DFT results

According to r2SCAN + spin-orbit coupling, conduction electrons in monoclinic SnGeS3 in P21/c, No. 14 has a highest power factor over relaxation time (300 K) of 13 ×10¹⁰ W/(m K² s), a highest power factor over relaxation time (600 K) of 32 ×10¹⁰ W/(m K² s) and a highest power factor over relaxation time (900 K) of 46 ×10¹⁰ W/(m K² s).
According to r2SCAN, orthorhombic Sr2Si in Pnma (at 300 K) has a lattice thermal conductivity (a) of 1.4 W/(m K), a lattice thermal conductivity (b) of 1.6 W/(m K) and a lattice thermal conductivity (c) of 1.5 W/(m K).
According to HSE06, rhombohedral CaSc2HfO6 in R3, No. 146 has an electronic permittivity of 3.82, a refractive index of 1.95, a birefringence of 0.055, a reflectance below the gap of 0.104 and an electronic polarisability of 14.4 Å³ per formula unit.
According to r2SCAN, RbBiO2 in C2/c has a band edge's slope at 300 K (conduction edge at a fixed lattice) of -0.34 meV/K, a band edge's zero point shift (conduction edge at a fixed lattice) of -140 meV and a band edge's shift at 300 K (conduction edge at a fixed lattice) of -202 meV.
According to r2SCAN+U, monoclinic BaNiNpO6 in C2, No. 5 has a mean on site force constant (Ba) of 81 N/m, a mean on site force constant (Ni) of 325 N/m, a mean on site force constant (Np) of 732 N/m and a mean on site force constant (O) of 167 N/m.
According to r2SCAN+U, rhombohedral ZnCo3O7 in R-3, No. 148 (at 600 kelvin) has a median free path (heat carriers) of 40 nm, a median speed (heat carriers) of 3.8 km/s and a median lifetime (heat carriers) of 10 ps.
According to r2SCAN, rhombohedral AgTaWO6 in R3, No. 146 (at 600 kelvin) has a median free path (heat carriers) of 2.2 nm, a median speed (heat carriers) of 2.7 km/s and a median lifetime (heat carriers) of 0.88 ps.
According to r2SCAN + spin-orbit coupling, conduction electrons in inverse spinel MgIn2O4 in P4122, No. 91 has a Seebeck coefficient at 600 K (doping 1e+18 per cm³) of -407 μV/K, a Seebeck coefficient at 600 K (doping 1e+19 per cm³) of -216 μV/K and a Seebeck coefficient at 600 K (doping 1e+20 per cm³) of -73 μV/K.
According to HSE06 + spin-orbit coupling, p-type carriers in triclinic Na2S2O7 in P-1, No. 2 (remark: The holes are so heavy that they may hop rather than move in bands, which the calculation assumes) has a highest power factor over relaxation time (300 K) of 4.9 ×10¹⁰ W/(m K² s), a highest power factor over relaxation time (600 K) of 4.7 ×10¹⁰ W/(m K² s) and a highest power factor over relaxation time (900 K) of 4.2 ×10¹⁰ W/(m K² s).
According to r2SCAN, CoNb4S8 in P63/mmc has a rms displacement at 298 K (Co, c) of 0.074 Å, a rms displacement at 298 K (Co, perpendicular to c) of 0.085 Å, a rms displacement at 298 K (Nb, c) of 0.070 Å, a rms displacement at 298 K (Nb, perpendicular to c) of 0.061 Å, a rms displacement at 298 K (S, c) of 0.073 Å and a rms displacement at 298 K (S, perpendicular to c) of 0.072 Å.
According to r2SCAN, tetragonal SrMgAsF in P4/nmm, No. 129 has a vibrational free energy (50 K) of 35 meV/atom, a vibrational free energy (100 K) of 32 meV/atom, a vibrational free energy (200 K) of 15 meV/atom, a vibrational free energy (298 K) of -12 meV/atom, a vibrational free energy (600 K) of -138 meV/atom and a vibrational free energy (1000 K) of -363 meV/atom.
According to r2SCAN, TiAl3-type Pd3In in I4/mmm has a highest mode slope of 3.2 cm-1/GPa, a highest mode Gruneisen parameter of 2.59, a least Gruneisen parameter of modes from 50 cm-1 of 2.4 and a bulk modulus of 160 GPa.